Simulation summary

* Pb2CdF6 (space group Immm), ion: F, by: vacancy, directions: 1: a learned potential (on structures that it relaxed and DFT didn't) migration barrier for F by vacancies, by a learned potential 0.11 eV
* rhombohedral lanthanum oxide fluoride, ion: F, by: vacancy: the learned potential PET-MAD (on structures that it relaxed and DFT didn't) migration barrier for F by vacancies, by a learned potential 0.35 eV, migration barrier for F by vacancies in all three directions, by a learned potential 1.43 eV